Simulation summary

- SrTa2O6 in P-31m: r²SCAN static dielectric constant ε0 16.6; vs experiment: SrTa2O6 (phase not stated): static permittivity = 110
- cubic ZnIn₂S₄, bands: hse06, direction: fastest, kelvin: 300, field: 100, length: 50, height: 0.7: ensemble Monte Carlo (on r²SCAN's valleys corrected by HSE06, with an input set by hand) (remark: with an input chosen by hand) average electron velocity over the first 50 nm at 100 kV/cm 2.31 10⁷ cm/s, MC-simulated electron mobility μn along the applied field 570 cm²/Vs
- trigonal InZrS₃ in No. 164, temperature: 300: r²SCAN+rVV10 c-axis lattice thermal conductivity at 300 K from the Boltzmann transport equation with r2SCAN 0.87 W/(m·K)
- SiTe2O8 in C2, (111) surface: r²SCAN (remark: may be polar) surface energy γ 1.41 J m-2